## Al3B5N8 (Cm)
PBEsol+D3(BJ) results
remark: doubtful
hole effective mass (harmonic mean over directions): 0.716 m_0